Simulation summary

thermal Rh ALD on Rh(111) with (ethylcyclopentadienyl)(1,5-cyclooctadiene)rhodium(I) as the precursor and (CH3)3CNH2 as the co-reactant, doses: 10 Pa for 2 s then 100 Pa for 10 s, with 5 s purges, cod: 1,5-cyclooctadiene
functional: a mean-field microkinetic model on r2SCAN+rVV10//rev-vdW-DF2 (worse than guessing on published processes)
remark: this model missed its lab check; the model has no sink for the precursor's carbon, so any that stays limits growth; the slab's lower magnetic state isn't used; no growth of Rh, with solid C favoured; that may be false, as this functional puts deposition too far uphill
net Rh gain per ALD cycle at a substrate temperature of 100 °C: 0.00 atoms/nm²
net Rh gain per ALD cycle at a substrate temperature of 200 °C: 0.00 atoms/nm²
net Rh gain per ALD cycle at a substrate temperature of 300 °C: 0.00 atoms/nm²
net Rh gain per ALD cycle at a substrate temperature of 400 °C: 0.00 atoms/nm²